Computed values

Crystal  Space group  Case  Functional  Result
TaTi3Si3Ge  Pmm2, No. 25  neutral Ta-on-Ge antisite defect, 32-atom cell, μ_i = μ_i(pure element)  PET-OMat-S (machine-learned potential)  formation energy E_f 0.51 eV
PdNiIn3  P3m1, No. 156  -  DFT-PBEsol  a-axis lattice constant 4.439 Å; unit-cell edge length c 5.426 Å; mass density 9.138 g/cm^3; mean distance to the closest neighbouring atom 2.680 Å; separation of the closest pair of atoms 2.644 Å